Relaxed structures from a DFT study of interstitial O near the interface of HfO2/SiO2 on Si(110)

They can include metastable forms and reference structures, such as a clean host or a free molecule. Learned potentials proposed many of the starting structures, and made any amorphous part.

A periodic cell (H4Hf34O131Si122), relaxed in HSE06:
291
Lattice="10.8885 0 0 0 11.549 0 -0.6497 0.8591 35.8661" pbc="T T T"
Si 2.389 5.84 0.167
Si 2.537 9.844 0.226
Si 8.014 6.01 0.272
Si 1.166 7.894 0.312
Si 6.708 7.984 0.278
Si 6.755 3.973 0.367
Si 7.9 10.047 0.369
Si 2.597 2.129 0.481
Si 1.108 3.925 0.55
Si 1.246 0.216 0.577
Si 6.494 0.386 0.551
Si 8.09 2.064 0.572
Si 3.915 5.962 2.083
Si 5.297 7.906 2.192
Si 3.877 9.795 2.214
Si 5.345 4.074 2.284
Si 9.337 5.977 2.267
Si 10.72 7.912 2.282
Si 9.332 9.851 2.286
Si 5.168 0.201 2.415
Si 3.932 2.181 2.391
Si 10.773 0.165 2.466
Si 9.444 2.096 2.45
Si 10.697 4.055 2.456
Si 2.589 5.987 4.117
Si 6.638 0.18 4.248
Si 6.66 4.072 4.23
Si 8.008 5.994 4.204
Si 1.185 7.89 4.208
Si 6.614 7.889 4.166
Si 2.566 9.79 4.196
Si 7.991 9.804 4.22
Si 1.249 0.183 4.319
Si 7.981 2.116 4.274
Si 2.538 2.159 4.276
Si 1.206 4.091 4.315
Si 5.285 4.062 6.136
Si 3.914 5.978 6.095
Si 9.357 5.988 6.135
Si 5.28 7.888 6.102
Si 10.739 7.892 6.149
Si 3.935 9.809 6.124
Si 9.357 9.808 6.149
Si 5.277 0.196 6.15
Si 10.719 0.191 6.168
Si 3.935 2.135 6.159
Si 9.365 2.128 6.189
Si 10.719 4.068 6.224
Si 1.228 0.192 8.032
Si 7.988 5.983 8.04
Si 6.609 7.888 8.034
Si 6.631 0.202 8.066
Si 2.573 2.13 8.075
Si 7.998 2.129 8.112
Si 1.21 4.049 8.14
Si 6.637 4.051 8.061
Si 2.579 5.963 8.065
Si 1.229 7.901 8.059
Si 2.584 9.82 8.062
Si 7.974 9.808 8.067
Si 9.417 5.996 9.9
Si 10.7 11.728 9.87
Si 3.892 2.136 10.023
Si 9.406 2.121 10.017
Si 5.306 4.027 10.001
Si 3.915 5.931 10.03
Si -0.136 7.918 9.965
Si 5.246 7.885 9.955
Si 3.909 9.825 10.028
Si 9.354 9.816 9.974
Si 5.266 11.751 9.976
Si -0.161 4.071 10.068
Si 6.858 4.02 11.793
Si 8.088 5.996 11.787
Si 6.706 7.877 11.78
Si 1.124 11.733 11.754
Si 6.67 11.765 11.847
Si 2.37 2.169 11.852
Si 1.243 7.868 11.874
Si 8.036 9.821 11.934
Si 8.106 2.053 11.978
Si 2.545 5.94 11.984
Si 2.521 9.843 11.965
Si 1.03 4.07 12.122
Si 5.376 4.103 13.516
Si 5.157 0.435 13.599
Si 3.842 2.345 13.595
Si 5.389 8.007 13.681
Si 4.102 9.921 13.736
Si -0.134 11.709 13.699
Si 4.075 6.007 13.791
Si 9.278 5.99 13.79
Si -0.08 7.776 13.78
Si 9.488 9.684 13.838
Si 9.22 1.893 14.107
Si 10.439 3.987 14.134
O 1.227 11.866 14.671
H 5.883 0.681 14.846
H 8.289 6.201 14.883
O 6.348 8.334 14.975
O 3.305 2.787 15.124
O 5.644 3.964 15.183
O 0.828 7.781 15.184
O 3.518 5.479 15.282
O 8.744 9.333 15.275
O 8.258 1.473 15.408
O 3.856 9.707 15.363
O 0.24 4.225 15.642
Si 4.123 4.039 15.833
Si 7.272 9.232 15.94
O 6.853 10.795 16.119
Si 1.254 11.521 16.236
O 0.437 10.134 16.36
Si 7.631 0.582 16.633
Si 0.927 8.607 16.558
Si 3.444 9.899 16.889
O 2.695 11.336 16.926
O 0.506 1.119 17.027
Si -0.134 4.493 17.178
O 2.422 8.664 17.175
O 9.397 5.372 17.349
O 4.072 3.932 17.422
O 7.191 8.509 17.368
O 6.561 1.42 17.541
O 8.798 11.637 17.649
O -0.039 8.026 17.685
O 10.431 3.155 18.017
O 1.052 5.252 17.977
O 4.52 9.911 18.097
Si 0.496 1.927 18.397
Si 8.655 5.76 18.706
O 7.064 5.895 18.656
O 1.956 2.31 18.997
Si 6.543 1.819 19.118
O 8.994 7.336 19.15
Hf 6.872 7.946 19.197
Si 10.496 8 19.237
O 7.327 3.185 19.347
Hf 3.677 3.734 19.334
Hf 9.146 11.143 19.502
O -0.09 1.026 19.649
Si 1.247 5.527 19.582
O 4.795 7.921 19.688
Si 4.241 9.493 19.659
O 5.035 2.073 19.754
O 2.829 5.563 19.815
O 7.748 9.628 19.919
O 7.302 0.634 19.984
O 0.587 6.964 19.981
O 10.405 9.445 19.966
O 9.014 4.996 20.088
O 2.756 9.82 20.146
O 0.58 4.334 20.441
O 5.027 4.803 20.508
Hf 7.007 4.58 20.723
O 5.262 10.151 20.721
O 6.721 6.731 21.028
Hf 1.638 1.494 21.062
O 3.011 2.978 21.124
Hf 4.509 6.663 21.454
Hf 6.925 10.79 21.603
O 9.072 11.286 21.554
O 3.182 12.057 21.797
Hf 10.12 4.613 21.906
Hf 4.602 2.143 21.979
O 9.528 7.509 22.036
O 3.116 7.989 22.04
O 0.729 11.227 22.024
O 6.407 3.088 22.061
Hf 10.007 9.441 22.22
Hf 2.501 10.008 22.156
O 8.113 5.025 22.517
O 5.663 12.047 22.612
O 9.449 2.846 22.719
O 7.812 9.275 22.676
O 1.016 2.196 22.81
O 3.428 5.597 22.832
Hf 7.771 7.145 22.834
O 0.529 5.569 22.906
O 0.952 8.787 22.921
O 5.645 7.448 23.1
Hf 10.204 0.891 23.221
Hf 1.77 6.981 23.475
O 3.784 2.885 23.744
O 8.239 0.925 23.843
Hf 7.581 2.953 23.751
O 3.785 10.055 23.764
O 9.842 10.431 23.981
O 6.011 4.68 24.433
Hf 4.035 4.869 24.584
Hf 4.889 8.521 24.611
O 6.24 10.232 24.622
Hf 4.943 11.761 24.565
O 8.452 6.714 24.707
O 6.115 1.891 24.804
Hf 1.918 2.329 24.765
O 3.354 7.184 24.817
O 0.219 1.135 24.99
Hf 8.214 10.731 25.132
O 3.136 0.788 25.277
O 2.087 4.303 25.264
O 0.646 6.769 25.302
O 7.987 3.558 25.64
Hf 7.228 5.515 25.984
O 5.837 7.046 25.951
O 8.006 8.782 26.025
Hf 9.852 7.549 26.18
O -0.17 9.292 26.425
O 8.902 11.979 26.437
O 4.634 9.259 26.614
O 5.334 11.811 26.636
Hf 6.461 2.437 26.745
O 3.846 5.448 26.661
O 1.63 2.038 26.87
Hf 1.652 5.724 26.857
O 7.634 9.761 27.016
Hf -0.083 11.952 27.033
O 4.427 2.607 27.155
O 8.619 6.219 27.317
Hf 3.292 0.804 27.416
O 6.222 4.363 27.365
Hf 4.473 7.335 27.447
O 1.837 10.898 27.448
O 0.116 4.527 27.542
O 2.498 7.599 27.538
O 0.06 7.126 27.909
Hf 5.785 10.216 27.936
Hf 1.077 9.063 28.077
Hf 4.372 4.205 28.409
O -0.394 1.67 28.454
O 6.81 1.769 28.533
O 2.435 4.548 28.474
O -0.481 10.494 28.591
Hf 1.024 2.999 28.665
Hf 9.768 5.604 28.933
O 5.467 8.518 28.912
O 4.862 6.086 29.032
O 4.399 11.389 28.994
O 2.691 1.799 29.234
O 7.968 11.313 29.509
O 8.241 4.565 29.693
Si 7.299 1.187 29.942
Si 9.425 10.636 29.851
O 1.593 8.9 29.999
O 0.192 4.302 30.117
O 4.661 3.289 30.314
O 8.97 9.184 30.286
O 9.672 6.768 30.533
Hf 4.117 1.119 30.584
O 8.351 2.162 30.65
Hf 5.307 7.21 30.654
O 6.04 0.911 30.906
O 10.226 11.443 30.977
Si 8.167 3.724 31.057
O 7.161 7.48 31.142
Si 8.719 7.881 31.179
O 3.889 8.386 31.256
Si 2.284 8.476 31.388
O 0.39 2.282 31.626
Si 0.044 3.873 31.686
Si 5.181 4.033 31.71
O 4.804 5.577 31.71
O 6.779 3.892 31.855
O 1.741 7.03 31.898
O 9.383 4.091 32.085
O 3.264 11.775 32.102
Si -0.285 0.895 32.16
O 1.093 4.634 32.65
O 1.949 9.511 32.581
O 9.052 8.316 32.703
O 4.437 3.094 32.828
O 9.256 1.181 32.991
Si 2.241 11.004 33.096
O 0.827 11.777 33.104
Si 1.269 6.175 33.166
O -0.199 6.574 33.689
Si 9.579 7.665 34.059
Si 4.367 3.058 34.457
O 2.257 6.393 34.459
Si 8.954 1.183 34.56
O 2.715 10.896 34.659
O 2.827 3.067 34.945
O 8.384 6.915 34.85
O 8.178 11.355 34.939
O 5.048 1.694 35.02
O 8.141 2.519 34.985
O 5.127 4.407 34.961
O -0.632 8.81 34.983
H 5.159 8.826 34.952
O -0.509 1.271 35.27
H -0.495 4.6 35.288

A periodic cell (H4Hf34O131Si122, charge -2), relaxed in HSE06:
291
Lattice="10.8885 0 0 0 11.549 0 -0.6497 0.8591 35.8661" pbc="T T T"
Si 2.362 5.833 0.137
Si 2.523 9.806 0.192
Si 7.992 5.985 0.3
Si 1.122 7.878 0.304
Si 6.688 7.961 0.279
Si 6.736 3.954 0.39
Si 7.87 10.03 0.358
Si 1.236 0.188 0.549
Si 6.468 0.375 0.541
Si 2.575 2.112 0.464
Si 1.09 3.911 0.531
Si 8.076 2.04 0.551
Si 3.887 5.945 2.07
Si 5.272 7.888 2.188
Si 3.847 9.776 2.201
Si 5.318 4.055 2.294
Si 9.32 5.957 2.283
Si 10.699 7.895 2.287
Si 9.314 9.837 2.275
Si 5.144 0.181 2.408
Si 9.441 2.069 2.427
Si 3.905 2.159 2.385
Si 10.686 4.036 2.446
Si 10.777 0.138 2.456
Si 2.57 5.969 4.111
Si 6.618 0.163 4.239
Si 6.642 4.05 4.232
Si 7.988 5.975 4.211
Si 1.167 7.873 4.21
Si 6.595 7.873 4.159
Si 2.551 9.771 4.193
Si 7.975 9.788 4.212
Si 1.232 0.162 4.321
Si 2.521 2.138 4.275
Si 7.971 2.095 4.255
Si 1.188 4.071 4.311
Si 5.265 0.179 6.147
Si 5.27 4.043 6.137
Si 3.897 5.96 6.09
Si 9.339 5.97 6.138
Si 5.266 7.871 6.097
Si 3.921 9.791 6.12
Si 9.338 9.79 6.147
Si 10.701 0.173 6.167
Si 3.918 2.116 6.157
Si 9.346 2.11 6.179
Si 10.703 4.049 6.22
Si 10.722 7.875 6.152
Si 7.973 5.965 8.042
Si 6.593 7.871 8.03
Si 1.21 11.724 8.031
Si 2.559 2.112 8.073
Si 7.985 2.112 8.109
Si 1.194 4.03 8.137
Si 6.62 4.033 8.061
Si 2.564 5.945 8.064
Si 1.213 7.885 8.061
Si 2.569 9.804 8.058
Si 7.96 9.79 8.069
Si 6.615 11.734 8.066
Si 9.408 5.977 9.896
Si 5.229 7.87 9.948
Si 10.686 11.711 9.869
Si 3.875 2.12 10.023
Si 9.391 2.103 10.016
Si 5.291 4.011 10
Si 3.898 5.915 10.03
Si -0.149 7.901 9.97
Si 3.89 9.809 10.026
Si 9.339 9.799 9.979
Si 5.25 11.735 9.976
Si -0.169 4.052 10.071
Si 6.85 4.003 11.783
Si 8.078 5.983 11.778
Si 6.695 7.862 11.764
Si 1.103 11.716 11.757
Si 6.652 11.747 11.847
Si 2.356 2.15 11.855
Si 1.227 7.847 11.882
Si 8.024 9.807 11.943
Si 8.091 2.034 11.978
Si 2.537 5.925 11.991
Si 2.499 9.825 11.962
Si 1.016 4.054 12.131
Si 5.368 4.087 13.502
Si 5.144 0.407 13.604
Si 3.84 2.327 13.592
Si 5.394 8 13.671
Si 4.087 9.897 13.726
Si -0.152 11.708 13.706
Si 4.08 5.995 13.796
Si 9.258 5.987 13.785
Si -0.095 7.773 13.795
Si 9.476 9.676 13.857
Si 9.198 1.883 14.119
Si 10.405 3.98 14.14
O 1.213 11.897 14.653
H 5.883 0.602 14.851
H 8.251 6.195 14.86
O 6.377 8.373 14.916
O 3.305 2.781 15.106
O 5.647 3.94 15.155
O 0.798 7.795 15.195
O 3.531 5.457 15.275
O 8.758 9.292 15.286
O 3.86 9.649 15.339
O 8.251 1.466 15.407
O 0.186 4.223 15.635
Si 4.137 4.016 15.846
Si 7.278 9.215 15.97
O 6.907 10.791 16.124
Si 1.273 11.555 16.227
O 0.448 10.169 16.329
Si 0.904 8.635 16.574
Si 7.689 0.565 16.684
O 2.737 11.342 16.846
Si 3.45 9.887 16.871
O 0.583 1.171 17.029
Si -0.211 4.498 17.181
O 2.407 8.675 17.157
O 9.314 5.369 17.303
O 7.143 8.45 17.346
O 4.105 3.893 17.415
O 6.604 1.393 17.564
O 8.899 11.652 17.636
O -0.057 8.085 17.703
O 0.96 5.282 17.948
O 10.396 3.144 18
O 4.519 9.911 18.064
Si 0.528 1.975 18.415
O 7.023 5.965 18.642
Si 8.606 5.808 18.677
O 1.974 2.403 18.994
Si 6.594 1.845 19.141
O 8.992 7.371 19.126
O 7.305 3.258 19.28
Hf 6.879 8.019 19.27
Si 10.496 8.014 19.274
Hf 3.719 3.739 19.369
Hf 9.253 11.124 19.528
Si 1.212 5.501 19.562
Si 4.271 9.522 19.65
O -0.017 1.05 19.651
O 2.794 5.508 19.713
O 4.776 7.94 19.677
O 7.805 9.733 19.73
O 5.084 2.053 19.777
O 7.428 0.721 20.005
O 8.986 5.044 20.042
O 0.603 6.963 19.962
O 10.439 9.424 20.037
O 2.804 9.877 20.16
O 0.512 4.378 20.467
O 5.026 4.899 20.484
O 5.386 10.172 20.602
Hf 6.997 4.64 20.691
O 6.745 6.823 21.028
Hf 1.664 1.506 21.107
O 3.085 2.973 21.135
Hf 4.61 6.731 21.483
Hf 7.01 10.855 21.57
O 9.145 11.229 21.558
O 3.229 12.059 21.807
Hf 10.105 4.973 21.931
Hf 4.653 2.12 22.039
O 6.397 3.126 22.035
O 3.179 8.047 22.05
O 0.796 11.282 22.027
O 9.576 7.224 22.062
Hf 2.505 10.068 22.173
O 7.786 9.178 22.334
O 7.978 5.066 22.471
Hf 9.915 9.394 22.479
O 5.679 11.976 22.617
O 1.085 2.199 22.839
O 3.522 5.644 22.816
O 9.603 3.212 22.858
O 0.756 5.618 22.876
Hf 7.84 7.116 23.015
O 0.971 8.814 22.986
Hf 10.143 1.024 23.237
O 5.715 7.385 23.165
O 8.208 1.24 23.5
Hf 1.897 7.042 23.461
O 3.778 2.948 23.73
Hf 7.654 3.127 23.72
O 3.881 10.032 23.763
O 9.829 10.681 23.989
O 8.918 8.384 24.408
O 5.993 4.654 24.532
Hf 4.035 4.86 24.566
Hf 4.971 8.515 24.632
Hf 5.094 11.662 24.591
Hf 1.956 2.332 24.749
O 6.449 10.103 24.681
O 6.071 1.872 24.782
O 8.516 6.047 24.751
O 3.441 7.156 24.87
O 0.18 1.289 25.019
O 3.219 0.791 25.234
O 2.124 4.286 25.317
O 0.74 6.743 25.292
Hf 8.457 10.136 25.555
O 7.935 3.406 25.749
Hf 9.82 7.244 25.934
O 5.967 7.076 26.014
Hf 7.173 5.363 26.112
O 8.931 11.85 26.358
O 10.236 9.16 26.462
O 4.608 9.249 26.581
O 5.327 11.772 26.65
Hf 6.459 2.265 26.737
O 3.913 5.419 26.683
O 1.652 2.008 26.883
Hf 1.694 5.716 26.883
Hf -0.103 12.056 26.994
O 7.489 9.627 27.228
O 4.411 2.508 27.251
O 8.602 6.226 27.341
O 1.723 10.824 27.275
Hf 3.262 0.734 27.372
Hf 4.467 7.345 27.418
O 6.253 4.172 27.505
O 0.117 4.522 27.524
O 2.482 7.612 27.512
O 0.089 7.062 27.865
Hf 5.803 10.193 27.925
Hf 0.926 9.012 28.007
O -0.452 1.753 28.425
Hf 4.388 4.176 28.398
O 6.892 1.432 28.481
O 2.437 4.551 28.492
Hf 1.038 2.999 28.647
O -0.453 10.565 28.58
Hf 9.786 5.604 28.899
O 5.317 8.521 28.933
O 4.898 6.07 29.019
O 4.306 11.384 29.003
O 2.615 1.765 29.266
O 8.251 4.556 29.671
O 8.072 11.223 29.844
O 1.554 8.882 29.905
Si 9.571 10.634 29.927
Si 7.321 1.097 29.985
O 0.201 4.281 30.123
O 4.648 3.28 30.321
O 9.322 9.132 30.367
Hf 4.084 1.099 30.541
O 8.324 2.161 30.645
O 9.658 6.679 30.582
Hf 5.297 7.247 30.599
O 6.012 0.914 30.906
Si 8.161 3.723 31.03
O 7.172 7.619 31.005
O -0.431 11.452 30.999
Si 8.755 7.865 31.155
O 3.832 8.361 31.262
Si 2.232 8.495 31.311
O 0.427 2.312 31.728
Si 0.036 3.887 31.686
Si 5.182 4.051 31.686
O 4.824 5.599 31.7
O 6.78 3.905 31.847
O 1.653 7.076 31.879
O 9.371 4.076 32.084
O 3.276 11.783 32.13
Si -0.209 0.904 32.21
O 1.871 9.557 32.487
O 1.072 4.668 32.66
O 8.957 8.242 32.733
O 4.439 3.139 32.839
O 9.275 1.118 32.983
Si 1.244 6.207 33.146
Si 2.25 10.996 33.085
O 0.869 11.826 33.233
O -0.204 6.582 33.748
Si 9.533 7.638 34.075
Si 4.351 3.071 34.446
O 2.25 6.421 34.44
Si 8.917 1.156 34.534
O 2.738 10.786 34.651
O 8.087 2.491 34.948
O 2.81 3.07 34.942
O 8.374 6.86 34.898
O 8.133 11.332 34.921
O 5.019 1.701 35.026
O 5.096 4.412 34.999
H 5.143 8.79 34.952
O 10.186 8.804 35.006
O -0.589 1.268 35.322
H -0.527 4.568 35.287

A periodic cell (H4Hf34O131Si122, charge -1, net moment 1 μB), relaxed in HSE06:
291
Lattice="10.8885 0 0 0 11.549 0 -0.6497 0.8591 35.8661" pbc="T T T"
Si 2.349 5.837 0.127
Si 2.515 9.808 0.19
Si 7.979 5.988 0.291
Si 1.111 7.883 0.295
Si 6.673 7.964 0.273
Si 6.726 3.955 0.38
Si 7.854 10.031 0.35
Si 1.225 0.189 0.545
Si 6.455 0.378 0.538
Si 8.066 2.041 0.542
Si 2.559 2.116 0.458
Si 1.075 3.917 0.524
Si 3.876 5.949 2.062
Si 5.261 7.891 2.183
Si 3.837 9.781 2.199
Si 5.307 4.058 2.287
Si 9.307 5.963 2.277
Si 10.687 7.899 2.275
Si 9.303 9.843 2.268
Si 5.131 0.187 2.406
Si 9.432 2.073 2.42
Si 3.892 2.165 2.379
Si 10.675 4.041 2.441
Si 10.768 0.141 2.455
Si 2.562 5.974 4.102
Si 6.607 0.172 4.234
Si 7.962 2.101 4.248
Si 6.631 4.056 4.224
Si 7.975 5.98 4.206
Si 1.158 7.879 4.193
Si 6.584 7.881 4.154
Si 2.541 9.777 4.189
Si 7.964 9.796 4.204
Si 1.222 0.169 4.321
Si 2.511 2.143 4.271
Si 1.179 4.078 4.304
Si 5.256 0.188 6.143
Si 5.262 4.047 6.131
Si 3.888 5.967 6.081
Si 9.329 5.978 6.131
Si 5.256 7.877 6.094
Si 10.709 7.883 6.126
Si 3.91 9.804 6.117
Si 9.327 9.8 6.138
Si 10.691 0.18 6.167
Si 3.906 2.126 6.156
Si 9.337 2.119 6.173
Si 10.694 4.056 6.214
Si 7.965 5.969 8.038
Si 1.205 7.899 8.024
Si 6.585 7.881 8.025
Si 1.196 11.74 8.037
Si 6.609 0.196 8.062
Si 2.549 2.122 8.074
Si 7.981 2.118 8.106
Si 1.181 4.044 8.134
Si 6.611 4.042 8.055
Si 2.554 5.956 8.053
Si 2.56 9.816 8.055
Si 7.952 9.798 8.061
Si 9.396 5.993 9.895
Si -0.157 7.911 9.921
Si 5.225 7.879 9.948
Si 10.678 11.713 9.883
Si 3.868 2.13 10.027
Si 9.375 2.121 10.026
Si 5.281 4.023 9.994
Si 3.886 5.931 10.02
Si 3.884 9.826 10.022
Si 9.322 9.813 9.977
Si 5.248 11.744 9.972
Si -0.175 4.057 10.074
Si 2.341 2.149 11.848
Si 6.836 4.045 11.776
Si 8.09 6.005 11.796
Si 1.219 7.871 11.812
Si 6.688 7.886 11.766
Si 1.083 11.721 11.783
Si 6.646 11.764 11.849
Si 8.075 2.053 11.988
Si 2.52 5.923 11.98
Si 2.51 9.827 11.965
Si 8.036 9.815 11.96
Si 0.996 4.064 12.139
Si 5.359 4.089 13.5
Si 5.146 0.422 13.609
Si 3.809 2.344 13.594
Si -0.053 7.785 13.733
Si 5.41 7.986 13.691
Si -0.168 11.729 13.739
Si 4.029 6.023 13.803
Si 9.28 6.012 13.798
Si 4.085 9.91 13.755
Si 9.481 9.68 13.889
Si 9.161 1.903 14.13
Si 10.403 3.983 14.154
O 1.161 0.41 14.711
H 5.837 0.706 14.868
H 8.287 6.231 14.882
O 6.386 8.351 14.929
O 1.005 7.805 15.005
O 3.303 2.789 15.109
O 5.632 3.981 15.143
O 3.501 5.457 15.265
O 8.753 9.268 15.295
O 8.218 1.491 15.411
O 3.917 9.634 15.358
O 0.198 4.217 15.631
Si 4.125 4.029 15.858
Si 7.27 9.225 15.989
O 6.892 10.806 16.056
O 0.491 10.072 16.248
Si 1.255 11.498 16.26
Si 1 8.547 16.45
Si 7.668 0.56 16.687
O 2.744 11.313 16.818
Si 3.481 9.876 16.897
O 2.455 8.639 17.141
O 0.548 1.02 17.161
Si -0.193 4.47 17.192
O 9.323 5.32 17.316
O 4.106 3.907 17.418
O -0.009 7.807 17.415
O 7.115 8.506 17.381
O 6.599 1.372 17.592
O 8.883 11.613 17.599
O 1.004 5.218 17.946
O 10.412 3.097 17.969
O 4.539 9.944 18.086
Si 0.532 1.953 18.465
Si 8.624 5.817 18.679
O 7.043 5.995 18.656
O 1.986 2.395 19.004
O 9.049 7.391 19.035
Si -0.319 8.013 18.992
Si 6.62 1.839 19.173
O 7.313 3.266 19.274
Hf 6.927 8.05 19.326
Hf 3.73 3.748 19.389
O -0.268 9.531 19.446
Hf 9.32 11.083 19.484
Si 1.228 5.536 19.552
O -0.036 1.107 19.742
O 2.811 5.529 19.727
O 4.828 8.004 19.731
Si 4.359 9.601 19.699
O 5.101 2.055 19.791
O 0.638 7.033 19.834
O 7.91 9.706 19.788
O 7.492 0.741 20.034
O 8.99 5.077 20.062
O 2.888 9.931 20.213
O 0.51 4.443 20.477
O 5.036 4.916 20.472
O 5.514 10.258 20.584
Hf 7.003 4.644 20.689
Hf 1.68 1.523 21.13
O 3.095 2.995 21.147
O 6.764 6.817 21.052
Hf 4.594 6.736 21.481
O 9.29 11.054 21.547
Hf 7.123 10.956 21.662
O 3.24 0.523 21.825
Hf 4.651 2.104 22.047
O 6.384 3.128 22.025
Hf 10.097 4.957 21.964
O 9.555 7.212 22.102
O 3.155 8.041 22.057
O 0.84 11.335 22.101
Hf 2.507 10.076 22.204
O 7.736 9.183 22.399
O 7.974 5.03 22.488
O 5.641 11.961 22.647
Hf 9.851 9.327 22.677
O 1.081 2.238 22.843
O 3.511 5.638 22.818
O 9.596 3.172 22.905
O 0.737 5.623 22.902
Hf 7.803 7.085 23.026
O 0.959 8.818 23.014
Hf 10.169 0.988 23.194
O 8.153 1.134 23.179
O 5.689 7.355 23.174
Hf 1.898 7.039 23.476
O 3.791 2.932 23.749
Hf 7.641 3.048 23.685
O 3.877 10.012 23.782
O 9.797 10.713 24.083
O 8.915 8.392 24.428
O 5.995 4.622 24.526
Hf 4.037 4.85 24.565
Hf 4.975 8.496 24.65
Hf 5.074 11.639 24.604
O 6.44 10.089 24.737
O 6.149 1.802 24.784
Hf 1.944 2.334 24.752
O 8.515 6.055 24.758
O 3.436 7.144 24.887
O 0.154 1.3 25.006
O 3.203 0.786 25.237
O 2.124 4.287 25.318
O 0.734 6.748 25.31
Hf 8.427 10.13 25.645
O 7.946 3.373 25.716
O 5.973 7.058 26.015
Hf 9.816 7.227 25.962
Hf 7.179 5.323 26.099
O 8.882 11.881 26.376
O 10.199 9.15 26.494
O 4.595 9.228 26.593
Hf 6.483 2.23 26.746
O 3.925 5.402 26.685
O 5.299 11.759 26.665
O 1.636 2.006 26.881
Hf 1.698 5.711 26.889
Hf -0.122 12.071 26.989
O 4.421 2.496 27.238
O 8.598 6.196 27.346
O 7.475 9.638 27.315
O 1.704 10.824 27.271
Hf 3.247 0.736 27.374
Hf 4.467 7.324 27.425
O 6.276 4.137 27.505
O 0.12 4.525 27.531
O 2.48 7.597 27.53
O 0.078 7.064 27.88
Hf 0.92 9.015 28.021
Hf 5.756 10.188 27.952
O -0.463 1.763 28.422
Hf 4.399 4.159 28.39
O 6.883 1.392 28.497
O 2.445 4.54 28.492
O -0.46 10.581 28.581
Hf 1.036 3.002 28.65
Hf 9.78 5.596 28.911
O 5.282 8.508 28.947
O 4.918 6.049 29.021
O 4.28 11.376 29.018
O 2.613 1.77 29.263
O 8.245 4.551 29.684
O 1.56 8.895 29.912
Si 9.58 10.632 29.94
O 8.08 11.216 29.898
Si 7.314 1.082 30.006
O 0.198 4.274 30.131
O 4.651 3.273 30.321
O 9.349 9.12 30.359
Hf 4.076 1.101 30.549
O 9.652 6.667 30.596
Hf 5.295 7.236 30.603
O 8.31 2.158 30.656
O 5.999 0.901 30.921
Si 8.153 3.719 31.041
O 7.17 7.627 30.996
O -0.407 11.441 31.01
Si 8.754 7.865 31.15
O 3.832 8.349 31.279
Si 2.233 8.497 31.318
O 0.431 2.308 31.743
Si 0.031 3.882 31.694
Si 5.177 4.047 31.686
O 4.813 5.592 31.708
O 6.774 3.905 31.862
O 1.639 7.08 31.878
O 9.367 4.066 32.095
O 3.267 11.791 32.141
Si -0.203 0.898 32.218
O 1.872 9.557 32.498
O 1.063 4.669 32.668
O 8.948 8.248 32.729
O 4.428 3.132 32.837
O 9.274 1.11 32.983
Si 1.235 6.21 33.143
Si 2.247 10.996 33.093
O 0.866 11.824 33.258
O -0.207 6.59 33.76
Si 9.525 7.645 34.069
Si 4.336 3.071 34.44
O 2.245 6.424 34.439
Si 8.903 1.153 34.527
O 2.741 10.785 34.66
O 8.073 2.49 34.941
O 2.797 3.073 34.941
O 8.366 6.867 34.898
O 8.114 11.331 34.915
O 5.001 1.702 35.03
O 5.081 4.411 34.998
H 5.122 8.794 34.951
O 10.171 8.814 35.005
O -0.615 1.264 35.339
H -0.55 4.57 35.288
